PBEsol run on In4AlAs3Sb2 (Cm), (010) surface, 4.4 Å film finished: electron affinity = 3.73 eV
HSE12 run on CsRbPdSe2 (Imm2), (010) surface, 19.0 Å film finished: electron affinity = 3.13 eV
HSE06 run on dittmarite-type KH2NiPO5, (100) slab, slab thickness = 5.5 Å finished: electron affinity = 2.24 eV
optPBE-vdW run on NaAcPo2 (R-3m, no. 166), (10-10) slab, slab thickness = 8.3 Å finished: electron affinity = 3.43 eV
r2SCAN run on Cu2GeSe2Te (Imm2, no. 44), (010) slab, slab thickness = 11.9 Å finished: electron affinity = 4.45 eV
HSE06 run on Rb2NaRhBr6, (10-10) film, about 13 Å thick (on the ordered crystal's own axes), with Tl for the outermost Rb finished: electron affinity = 3.92 eV
PBEsol run on tetragonal hafnium oxide, (100) slab, slab thickness = 7.1 Å finished: electron affinity = 2.03 eV [observed: HfO2 (phase not stated): electron affinity 2.7 eV]
r2SCAN run on cadmium cyanamide (CdCN2) (R-3m, no. 166), (11-20) slab, slab thickness = 15.9 Å finished: electron affinity = 2.53 eV
r²SCAN+D3(BJ) run on In3GaSe2S2 (Pm, no. 6), 2D sheet, layer number N = 1 (remark: doubtful) finished: electron affinity = 4.41 eV
r2SCAN run on CsKC2 (Pnma), (010) surface, 11.7 Å film finished: electron affinity = 0.50 eV
r²SCAN+D3(BJ)-ATM run on Sr2Cu2ZnO2Se2 (I4/mmm, no. 139), (100) slab, slab thickness = 4.0 Å finished: electron affinity = 2.70 eV
r²SCAN+rVV10 run on K5H4F (Immm, no. 71), (100) slab, slab thickness = 7.8 Å finished: electron affinity = 0.53 eV
LDA run on ordered Mg0.4Zn0.6S (Imm2, no. 44), (100) slab, slab thickness = 3.9 Å finished: electron affinity = 3.41 eV
PBEsol run on InGaPSb (P3m1, no. 156), (11-20) slab, slab thickness = 8.4 Å finished: electron affinity = 3.93 eV
LAK run on HgSnS (P3m1, no. 156), (11-20) slab, slab thickness = 9.9 Å finished: electron affinity = 3.56 eV
r²SCAN+D3(BJ)-ATM run on CaYO2Cl (C2/m), (010) surface, 5.9 Å film finished: electron affinity = 1.22 eV
PBEsol run on Ag2GeTe3 (Cc, no. 9), (010) slab, slab thickness = 13.3 Å finished: electron affinity = 4.59 eV
r²SCAN+rVV10 run on WAlO4 (C2/m, no. 12), (110) slab, slab thickness = 14.5 Å finished: electron affinity = 4.54 eV
r²SCAN+SOC run on PtTe (P4_2/mmc, no. 131), (101) slab, slab thickness = 13.6 Å finished: electron affinity = 4.79 eV
HISS run on CuFe2S3 (Pnma), (010) surface, 9.6 Å film (remark: doubtful) finished: electron affinity = 5.47 eV
HSE06 run on PbN3Br (Pnma), (010) surface, 4.2 Å film finished: electron affinity = 3.00 eV
r²SCAN+SOC run on MgPb2SSe2 (Imm2), (100) surface, 10.2 Å film finished: electron affinity = 4.07 eV
PBEsol run on ordered In0.6Al0.4P (Cm, no. 8), (010) slab, slab thickness = 6.1 Å finished: electron affinity = 4.86 eV
optB86b-vdW run on Pb3SSe2 (P-3m1, no. 164), (11-20) slab, slab thickness = 8.5 Å finished: electron affinity = 3.62 eV